| Compound | Case | Theory | Remark | log10 of the high-pressure-limit rate constant (cm³ molecule⁻¹ s⁻¹) at 100 °C | log10 of the high-pressure-limit rate constant (cm³ molecule⁻¹ s⁻¹) at 200 °C | log10 of the high-pressure-limit rate constant (cm³ molecule⁻¹ s⁻¹) at 300 °C | log10 of the high-pressure-limit rate constant (cm³ molecule⁻¹ s⁻¹) at 400 °C |
|---|---|---|---|---|---|---|---|
| homogeneous gas-phase ligand metathesis TaCl5 + SiH3N(CH3)2 → Ta(N(CH3)2)Cl4 + SiH3Cl | - | transition-state theory with Eckart tunneling on ωB97M-V//ωB97X-D3(BJ) | not checked against measurements | -17.9 | -17.5 | -17.2 | -17.0 |
| gas-phase formation of Sc(HCOO)Cl2 and HCl from ScCl3 and HCOOH by protonolysis | - | transition-state theory with Eckart tunneling on PW6B95-D3(BJ)//ωB97X-D3(BJ) | the same calculation in ωB97M-V missed its lab check on rates; in ωB97M-V at 300 °C it's limited by collisions, so only an upper bound; overstated, as the saddle lies below the reactants | -9.4 | -9.4 | -9.4 | -9.7 |
| abstraction ReCl5(g) + H(g) → ReCl4(g) + HCl(g) | - | transition-state theory with Eckart tunneling on ωB97M-V//ωB97X-D3(BJ) | not checked against measurements; strong spin-orbit coupling is left out | -12.1 | -11.9 | -11.7 | -11.5 |
| the gas-phase silylation GeCl4 + SiHCl3 → GeCl3SiCl3 + HCl | - | transition-state theory with Eckart tunneling on ωB97M-V//ωB97X-D3(BJ) | not checked against measurements | -52.0 | -44.1 | -38.9 | -35.2 |
| vapor-phase conversion of Co(CO)3 into Co(C2H5)I(CO)3 via CH3CH2I oxidative addition | - | transition-state theory with Eckart tunneling on PBE0-D3(BJ)//ωB97X-D3(BJ) | the same calculation in ωB97M-V missed its lab check on rates; may be far slower at low pressure; backside and radical paths weren't searched | -22.3 | -20.7 | -19.6 | -18.8 |
| vapor-phase ligand metathesis of MoOCl4 with AlH3 giving MoH(O)Cl3 and AlH2Cl | - | transition-state theory with Eckart tunneling on PW6B95-D3(BJ)//ωB97X-D3(BJ) (ωB97X-V for some structures) | not checked against measurements; in ωB97M-V at 300 °C it's limited by collisions, so only an upper bound; overstated, as the saddle lies below the reactants | -9.4 | -9.3 | -9.3 | -9.2 |
| vapor-phase conversion of ScCl3 and SiH3 into ScCl2 and SiH3Cl by an abstraction mechanism | - | transition-state theory with Eckart tunneling on ωB97M-V//ωB97X-D3(BJ) | not checked against measurements; in ωB97M-V at 300 °C it's limited by the products' separation, so only an upper bound; overstated, as the saddle lies below the reactants | -13.4 | -12.6 | -12.2 | -12.0 |
| gas-phase reaction HfI4 + SiF(OSiH3)3 → HfFI3 + SiI(OSiH3)3 | second reactant: a molecular model of a fluoride; surface modeled: silica | transition-state theory with Eckart tunneling on PW6B95-D3(BJ)//ωB97X-D3(BJ) | not checked against measurements; another of the model's groups binds in the highest saddle, which may lie too low | -22.4 | -21.1 | -20.3 | -19.6 |
| gas-phase protolysis Si(CH3)3(N(CH3)2) + HCOOH → Si(CH3)3(OCHO) + HN(CH3)2 | - | transition-state theory with Eckart tunneling on PW6B95-D3(BJ)//ωB97X-D3(BJ) | the same calculation in ωB97M-V missed its lab check on rates; overstated, as the saddle lies below the reactants | -17.7 | -17.3 | -17.0 | -16.8 |
| the gas-phase abstraction Cu(iPr-amd) + CH3 → Cu(CH3CH(CH3)NC(CH3)NC(CH3)CH3) + CH4 | iPr-amd: N,N'-diisopropylacetamidinate | transition-state theory with Eckart tunneling on PW6B95-D3(BJ)//ωB97X-D3(BJ) | not checked against measurements; overstated, as the saddle lies below the reactants | -9.3 | -9.5 | -10.0 | -10.4 |
| gas-phase reaction Mo(CO)5 + B(OH)(OSiH3)2 → MoH(OB(OSiH3)2)(CO)5 | second reactant: a molecular model of boron's hydroxyl; surface modeled: silica | transition-state theory with Eckart tunneling on PBE0-D3(BJ)//ωB97X-D3(BJ) | not checked against measurements | -27.0 | -24.6 | -23.0 | -21.8 |
| gas-phase reaction of NbF5 with (CH3)2NNH2 to form Nb(CH3N(CH3)NH)F4 by proton transfer and HF elimination | - | transition-state theory with Eckart tunneling on PW6B95-D3(BJ)//ωB97X-D3(BJ) | the same calculation in ωB97M-V missed its lab check on rates; the pair may be trapped as a complex | -15.4 | -15.3 | -15.2 | -15.2 |